crystal	case	functional	remark	result
free-standing (010) slab of polar orthorhombic (Pca21) ZrO$_2$ with 6 cation layers	polar axis c, 2×1 cell, bare, 1 Ti for Zr per 54 Å² cell, dopants in the outermost cation layer	LDA on r2SCAN+rVV10 geometries	not checked against measurements	solution energy relative to rutile TiO$_2$ and monoclinic ZrO$_2$ -0.470 eV per Ti; dopant-induced shift in the vacuum-level step ΔE$_{vac}$ (dopant side minus far side) -0.13 eV
free-standing (101) slab of tetragonal (P42/nmc) Hf$_{0.5}$Zr$_{0.5}$O$_2$ with 6 cation layers	indexed on a 3.6 × 3.6 × 5.2 Å cell, Hf and Zr in alternate planes, with 2 H2O taken up on each face, doped with 1 Ti for Hf per 45 Å² cell, dopants in the middle layers	r2SCAN+rVV10	not checked against measurements; the doped film is only metastable	solution energy relative to rutile TiO$_2$ and monoclinic HfO$_2$ 0.175 eV per Ti